DFT results

DFT-r2SCAN run on Sc2Mn3Ni [C2/m] finished: D(EF) = 0.89 per eV per atom
DFT-r2SCAN run on La3RuGa [Pnma] finished: D(EF) = 0.62 per eV per atom
DFT-r2SCAN run on Sc5AgZn4 [P4/mmm] finished: D(EF) = 0.74 per eV per atom
r²SCAN+U run on Cr2ZrSbO8 [Cmmm] finished: D(EF) = 0.30 per eV per atom
DFT-r2SCAN run on Ni2RhPt8 [C2/m] finished: D(EF) = 1.07 per eV per atom
DFT-r2SCAN run on SrAg3Ge2 [C2/m] finished: D(EF) = 0.47 per eV per atom
DFT-r2SCAN run on Mg2Rh2Ge [P4/mbm] finished: D(EF) = 0.48 per eV per atom
DFT-r2SCAN run on La3Ir2Zn [Pnma] finished: D(EF) = 0.80 per eV per atom